DFT results

formula  space group  method  remark  bulk modulus K [GPa]
Ca2MgNBi  P4/mmm, tetragonal  optPBE-vdW  -  60
Rh2In3  P-3m1  MACE-MPA-0 (machine-learned potential)  -  97
Mo6NbTi  Amm2, orthorhombic  DFT (PBEsol)  -  246
GaAg2Ca  R-3m, rhombohedral  PET-OMAD-S (machine-learned potential)  -  46
In5P4As  I-4m2, tetragonal  DFT (PBEsol)  -  64
Pt5Ag3  Cmmm  HSE06 hybrid DFT  -  188
V2LuLaO8  I-4m2, tetragonal  PET-MAD-S 1.6+D3(BJ) (machine-learned potential)  -  120
Cs2TeO4  I4/mmm  DFT (PBEsol)  -  39
AlAu2  Fm-3m, cubic  r2SCAN meta-GGA  -  119
Au4Ag2ZnCd  I4/mmm  DFT (PBEsol)  -  137
Zn2Ag2Sr  I4/mmm, tetragonal  SevenNet-l3i5 (machine-learned potential)  doubtful: it relaxed to a cell whose proportions differ from the given one's by over 8%  54
Ag5Sc  F-43m, cubic  DFT (PBEsol)  -  107